Simulation summary

rhombohedral B6 Mg1 O12 Ra2 in #148 by r2SCAN meta-GGA → mean Bader charge (Ra) 1.71 e, mean Bader charge (Mg) 1.78 e, mean Bader charge (B) 2.41 e, mean Bader charge (O) -1.64 e
rhombohedral Ce3 Mg1 Rb3 S8 in #166 by r2SCAN+rVV10 → energy of formation -1.89 eV per atom